RhPt2Cu4Ni in No. 139, -1.5% biaxial (001) strain at constant perpendicular cell length by MN15-L => density of states within about 0.2 eV of the Fermi level 1.161 states/eV per atom
MnPtTe in No. 160 by OFR2 (remark: doubtful: it includes the strain energy of another functional's geometry) => energy of formation -0.26 eV/atom